We ran r2SCAN+SOC on cubic perovskite BaMoO$_3$ (space group Pm$\bar{3}$m, No. 221) and found that its electronic DOS in a window of about ±0.4 eV centered on the Fermi energy is 0.385 states/eV per atom.

We ran TM on $\mathrm{Rh_{Ni}}$ (next to 7 Al, 1 Cu and 6 Ni) in monoclinic Ni$_6$CuAl$_5$ (space group C2/m, No. 12) (1 of 12 replaced) and found that its electronic DOS in a window of about ±0.4 eV centered on the Fermi energy is 0.528 states/eV per atom.

When neutral $\mathrm{V_{Ni}}$ in monoclinic Rh$_3$NiB$_2$ (space group C2/m, No. 12) (36-atom supercell) is calculated with r2SCAN, the electronic DOS in a window of about ±0.4 eV centered on the Fermi energy is 0.603 states/eV per atom.

When Zn substituting for Pt in RuPt (space group P4/nmm) (1 in 16) is calculated with r2SCAN, the electronic DOS in a window of about ±0.4 eV centered on the Fermi energy is 0.871 states/eV per atom.

When a neutral Cu-on-In antisite in AgCu3In (space group P-1) (30-atom cell) is calculated with PBEsol, the electronic DOS in a window of about ±0.4 eV centered on the Fermi energy is 0.310 states/eV per atom.

When $\mathrm{In_{Pd}}$ (next to 2 Ga, 8 Pd and 2 Zr) in tetragonal ZrPd$_6$Ga (space group P4/mmm, No. 123) (1 of 24 replaced) is calculated with HSE12s, the electronic DOS in a window of about ±0.4 eV centered on the Fermi energy is 0.158 states/eV per atom.

We ran PBEsol on cubic RuIr$_3$ (space group Pm$\bar{3}$m, No. 221) and found that its electronic DOS in a window of about ±0.4 eV centered on the Fermi energy is 0.884 states/eV per atom.

When $\mathrm{Al_{Mg}}$ in tetragonal MgNbGa$_2$ (space group P4/mmm, No. 123) (1 of 8 replaced) is calculated with SOGGA, the electronic DOS in a window of about ±0.4 eV centered on the Fermi energy is 0.566 states/eV per atom.

When $\mathrm{Al_{Fe}}$ in tetragonal Ta$_3$W$_2$Fe (space group P4/mmm, No. 123) (1 of 4 replaced) is calculated with PBEsol, the electronic DOS in a window of about ±0.4 eV centered on the Fermi energy is 0.677 states/eV per atom, the spin polarization near the Fermi level is 13.24 %, the cell spin magnetic moment is 2.145 Bohr magnetons and the largest on-site spin moment is 1.201 Bohr magnetons.

When neutral $\mathrm{Y_{Ir}}$ (next to 3 Y and 6 Zn) in trigonal YIrZn (space group P31m, No. 157) (27-atom supercell) is calculated with r2SCAN, the electronic DOS in a window of about ±0.4 eV centered on the Fermi energy is 0.566 states/eV per atom.

We ran r2SCAN on $\mathrm{Ag_{Fe}}$ in bcc Fe (space group Im$\bar{3}$m, No. 229) (1 of 32 replaced) and found that its electronic DOS in a window of about ±0.4 eV centered on the Fermi energy is 0.707 states/eV per atom, its spin polarization near the Fermi level is -62.78 % and its largest on-site spin moment is 2.770 Bohr magnetons.

When neutral $\mathrm{Sn_{i}}$ in cubic AgAuSn (space group F$\bar{4}$3m, No. 216) (24-atom supercell) is calculated with r2SCAN, the electronic DOS in a window of about ±0.4 eV centered on the Fermi energy is 0.328 states/eV per atom.

We ran r2SCAN on W substituting for Mo (site 2 of 2) in VMo2TaS8 (space group Pmm2) (1 in 4) and found that its electronic DOS in a window of about ±0.4 eV centered on the Fermi energy is 0.460 states/eV per atom.

When hexagonal TiFeAs (space group P$\bar{6}$2m, No. 189) is calculated with LDA, the electronic DOS in a window of about ±0.4 eV centered on the Fermi energy is 0.835 states/eV per atom.

When hexagonal LaPdGa (space group P$\bar{6}$m2, No. 187) is calculated with HLE17, the electronic DOS in a window of about ±0.4 eV centered on the Fermi energy is 1.227 states/eV per atom.

When $\mathrm{Mo_{Zr}}$ (site 3 of 3) in monoclinic Zr$_5$C$_3$N$_2$ (space group C2/m, No. 12) (1 of 15 replaced) is calculated with mBEEF, the electronic DOS in a window of about ±0.4 eV centered on the Fermi energy is 0.242 states/eV per atom.